gas-phase reaction IrCp(vtms)(CO) → IrCp(vtms) + CO, vtms: vinyltrimethylsilane | ωB97M-V//PBE0-D3(BJ) (remark: not checked against measurements) | bond-breaking enthalpy at 298 K: 200.3 kJ mol⁻¹ | ΔG (298 K, 1 bar): 157 kJ mol⁻¹ | ΔG (500 K, 1 bar): 126 kJ mol⁻¹ | ΔG (700 K, 1 bar): 96 kJ mol⁻¹